First-principles data

r²SCAN run on Sr2FeAlPO3 (P4/nmm) finished: largest atomic moment = 2.46 μB, magnetisation = 0.00 T, size of the spin polarisation at Fermi level = 0.00 %, lead of parallel spins over the best other order = -315 meV per magnetic atom
HSE run on La3GaSe6 (Cmc21) finished: calculated band gap = 2.52 eV
HSE run on LuSnSbO6 (P312) finished: calculated band gap = 4.74 eV
r2SCAN+U run on NaMn3(CO3)4 (R32, No. 155) finished: free path beyond which half of the heat is carried at 300 K by the Boltzmann equation in r2SCAN+U = 3.4 nm, share of the heat-carrying phonons' scattering that is by four-phonon collisions at 300 K by the Boltzmann equation in r2SCAN+U = 28.2 %
r²SCAN run on BaLaGaO4 (P212121) finished: lattice thermal conductivity along a at 300 K by the Boltzmann equation in r2SCAN = 2.07 W/(m K), lattice thermal conductivity along b at 300 K by the Boltzmann equation in r2SCAN = 1.98 W/(m K), lattice thermal conductivity along c at 300 K by the Boltzmann equation in r2SCAN = 2.07 W/(m K), free path beyond which half of the heat is carried at 300 K by the Boltzmann equation in r2SCAN = 24.4 nm, mean lattice thermal conductivity with one isotope of each element at 300 K by the Boltzmann equation in r2SCAN = 2.05 W/(m K), share of the heat-carrying phonons' scattering that is by four-phonon collisions at 300 K by the Boltzmann equation in r2SCAN = 7.0 %
r2SCAN+rVV10 run on Ga5Sb3S3 (Pmm2) finished: density = 4.63 g/cm³, energy above competing phases = 93 meV/atom, cohesive energy = 3.38 eV/atom
r²SCAN run on σ-Ta2Al (P42/mnm), (001) surface finished: surface energy = 2.48 J/m²
r²SCAN run on A15 Nb3Rh finished: formation energy = -0.32 eV per atom
r²SCAN run on Pd3P (I-4, No. 82) finished: density = 10.15 g/cm³, energy above competing phases = 46 meV/atom, cohesive energy = 4.38 eV/atom, states at Fermi level = 0.41 per eV per atom; vs experimental value: Pd3P (Pnma): density = 10.275 g/cm³ (x-ray)
r²SCAN run on Ni5Si (Cmmm, No. 65) finished: ratio of the second-greatest to the greatest of the three principal plasma energies = 0.88, share of sunlight that a flat surface absorbs = 32 %, transmittance of daylight through a film 10 nm thick = 20 %, plasmonic quality −ε1/ε2 at 250 nm = 0.00, reflectance at 250 nm = 30 %, contrast of the reflectance between polarisations at 250 nm = 1 points
rev-vdW-DF2 run on ZrSBr (Pmmn, No. 59) finished: calculated band gap = 0.00 eV
HSE run on spinel CdAl2S4 (Fd-3m) finished: complexity factor of the holes in HSE06 = 8.5, hole mass in HSE06, in the lightest direction = 0.97 mₑ, hole mass in HSE06, in the heaviest direction = 0.97 mₑ, least vertical distance from the holes' band to the next, near its edge, in HSE06 = 0.00 eV, assured complexity factor of the holes in HSE06 = 5.5, assured density-of-states mass of the holes in HSE06 = 3.22 mₑ
a photodiode's simulation (drift-diffusion, with G0W0's gap, HSE06's carriers and r2SCAN+rVV10's spectrum) run on Ir2S3 (Pbcn, No. 60), wavelength: 940, thickness: 600, diameter: 5, bias: 1.2, gap: G0W0, bands: hse06 finished: quantum efficiency at 940 nm = 0.00 %, bandwidth-efficiency product = 0.00 GHz
r²SCAN run on LiBC (P63/mmc) finished: lattice thermal conductivity in its best direction at 300 K by the Boltzmann equation in r2SCAN = 128.79 W/(m K)
HSE run on Ag2SnSe2S (Cmc2_1, No. 36) finished: calculated band gap = 0.81 eV
r²SCAN run on ZrTe4 (P4/mcc, No. 124) (remark: without scattering by electrons; metallic, and in good metals electrons carry most of the heat; the lattice part leaves out scattering by electrons, so may be too high) finished: electronic thermal conductivity by Wiedemann Franz at 300 K = 8.10 W/(m K), lattice thermal conductivity along a at 300 K by the Boltzmann equation in r2SCAN = 3.28 W/(m K), lattice thermal conductivity along b at 300 K by the Boltzmann equation in r2SCAN = 3.28 W/(m K), lattice thermal conductivity along c at 300 K by the Boltzmann equation in r2SCAN = 5.30 W/(m K), mean lattice thermal conductivity with one isotope of each element at 300 K by the Boltzmann equation in r2SCAN = 4.02 W/(m K), lattice thermal conductivity in its best direction at 300 K by the Boltzmann equation in r2SCAN = 5.30 W/(m K)